Calculated properties

hybrid DFT (HSE06) gives NaAcS2 [I41/amd, No. 141] a total magnetic moment per atom of 0.00 μB/atom. DD-r²SCANH with spin-orbit coupling gives Sr2Ti3O8 [Pmmn, No. 59] an Eg^dir − Eg (DD-r2SCANH) of 0.18 eV. DFT (r2SCAN) gives Ca4ZnO5 [I4, No. 79] a total magnetic moment per atom of 0.00 μB/atom. the Boltzmann equation for a metal (on r²SCAN's electron-phonon coupling, with PBEsol's spin-orbit correction) predicts that LaPtGe [I41md, No. 109] has an electronic mean free path ℓ at T = 300 K from r²SCAN, with any spin–orbit coupling correction included of 2.2 nm, an intrinsic (phonon-limited) resistivity ρ at 300 K of 116.64 μΩ-cm, a r2SCAN resistivity of a square wire of width 8 nm at 300 K, including any spin-orbit correction of 124.1 μΩ-cm, a Drude relaxation time at 300 K (r2SCAN, with any spin-orbit correction) of 4.7 fs, a maximum-to-minimum directional resistivity ratio from r2SCAN with any spin-orbit coupling correction of 1.08 and a lowest principal value of ρe-ph at 300 K from r2SCAN with any correction for spin-orbit interaction of 111.02 μΩ-cm. DFT (r2SCAN) predicts that the (100) surface plane of galena (PbS) has a specific surface energy of 0.25 J/m^2. the Bethe-Salpeter equation for an X-ray absorption spectrum (on r²SCAN's bands) predicts that CdCN2 [R-3m, No. 166] has a σ_abs at the first C K-edge XAS peak (BSE) of 12.3 Mb. DFT (r2SCAN) gives the (100) surface plane of Zr8C3O2 [C2/m, No. 12] a workfunction of 4.11 eV. DFT (LDA) predicts that the (01-14) surface of Y5N4 [P-3m1] has a specific surface energy of 1.23 J/m^2. derived from AMSET without the carriers' screening of phonons (r²SCAN's bands fitted to HSE06's, with spin-orbit coupling), and from the phonons' Boltzmann equation (r²SCAN+rVV10) predicts that RbInTe2 [I4/mcm, No. 140] has a peak n-type ZT at 900 K with the lattice thermal conductivity scaled from 300 K of 1.016. Meep, on r²SCAN predicts that Dy11Ni4In9 [Cmmm] has an extinction ratio of the wire-grid polariser at a wavelength of 193 nm of 13.1 dB and a pass-axis transmittance of the wire grid at 193 nm of 27 %. DFT (r2SCAN) predicts that Heusler YAu2In [Fm-3m] has a bulk resistivity at room temperature of 21.0 μΩ-cm. DFT (r2SCAN) predicts that La3Pd4 [R-3, No. 148] has a calculated E_gap of 0.00 eV. DFT (r2SCAN) predicts that In3Te4 [C2/m, No. 12] has a theoretical density of 6.41 g/cm³, a formation energy ΔEcp relative to the most competing phases of 63 meV atom⁻¹, an atomisation energy per atom of 2.72 eV/atom and a total DOS at the Fermi energy of 0.20 per eV per atom. DD-r²SCANH with spin-orbit coupling predicts that Nb3TeI7 [R3m, No. 160] has a calculated E_gap of 1.31 eV. DFT (r2SCAN) gives CuHg2BS4 [I-4, No. 82] a mean atomic volume of 19.3 A^3/atom. r²SCAN+U gives LiV2O5 [Pmn21, No. 31] a bulk modulus of 62 GPa. r²SCAN+rVV10 gives Ni3Tl2S2 [R-3m, No. 166] a theoretical density of 9.08 g/cm³, a formation energy ΔEcp relative to the most competing phases of -12 meV atom⁻¹, an atomisation energy per atom of 3.99 eV/atom and a total DOS at the Fermi energy of 0.55 per eV per atom. r²SCAN+rVV10 predicts that Li4CdIn3 [P-4m2, No. 115] has a total magnetic moment per atom of 0.00 μB/atom. DFT (r2SCAN) predicts that Zn5Se4S [I-4, No. 82] (temperature: 900, carriers: holes, doping: 19) has a longitudinal modulus used as AMSET input of 109 GPa. DFT (r2SCAN) predicts that the (201) surface plane of Bi2MgO6 [P42/mnm, No. 136] has a specific surface energy of 1.03 J/m^2. r²SCAN+rVV10 gives Li3Mg4Ga [R-3m, No. 166] a mean atomic volume of 18.8 A^3/atom. HSE06+D3 predicts that Y3CuSiS7 [P63, No. 173] has a formation energy from the elements of -1.83 eV/atom. AMSET without the carriers' screening of phonons (r²SCAN's bands fitted to HSE06's, with spin-orbit coupling) predicts that AlTe [P63/mmc, No. 194] has an electron mobility at 600 K (AMSET) of 67 cm²/(V s), a (S²σ)_max (n-type, T = 600 K, AMSET) of 32.2 μW/(cm K²), a Seebeck coefficient calculated with AMSET at 600 K and an electron concentration of 10¹⁹ cm⁻³ of -397 μV K⁻¹, a zT_max (n-type, 600 K, assumed κ_lat) of 1.01, a second-best-axis μn at 600 K computed with AMSET of 72 cm²/(V s) and an intrinsic electron–polar-phonon scattering rate at 600 K of 50.5 per ps. DFT (r2SCAN) predicts that Ca4RhIn [P-1, No. 2] (spin-orbit: if heavy) has a logarithmic average phonon frequency ω_log in r2SCAN, including any spin-orbit correction of 7.9 meV and a λ⟨ω²⟩ of 31.5 meV². DFT (PBEsol) gives Ni2AlGe3 [P-4m2, No. 115] a shear modulus of elasticity of 50 GPa and a Young's modulus E of 133 GPa. DFT (r2SCAN) predicts that W3Si4 [I4/mmm, No. 139] has an absorption length at 30.4 nm (TDDFT) of 32.7 nm, an absorption length at 58.4 nm (TDDFT) of 10.3 nm, a TD-DFT reflectivity R at λ = 30.4 nm of 0.15 % and a TD-DFT reflectivity R at λ = 58.4 nm of 53.2 %. Boltzmann equation in r²SCAN gives Cd4MnTe5 [I-4] a fractional contribution of intermode tunnelling to κph at T = 300 K from the phonon Boltzmann equation in r2SCAN of 2.06 % and a mode-averaged phonon linewidth normalized by frequency at 300 K with the r2SCAN meta-GGA of 2.1 %. DFT (r2SCAN) predicts that the (0001) surface plane of Mn2ScO6 [P-31m, No. 162] has a specific surface energy of 0.96 J/m^2. DFT (r2SCAN) predicts that the (001) surface plane of HfPdAu2 [Pmmn, No. 59] has a specific surface energy of 1.46 J/m^2. DFT (r2SCAN) predicts that Ca3Ga2P4 [C2/c, No. 15] has a formation energy from the elements of -1.05 eV/atom. DFT (r2SCAN) predicts that the (011) surface plane of LaCuTeS [P21/c, No. 14] has a specific surface energy of 0.56 J/m^2. DFT (r2SCAN) predicts that Mn2Pt5Zn [P4/mmm, No. 123] has a mean atomic volume of 14.8 A^3/atom.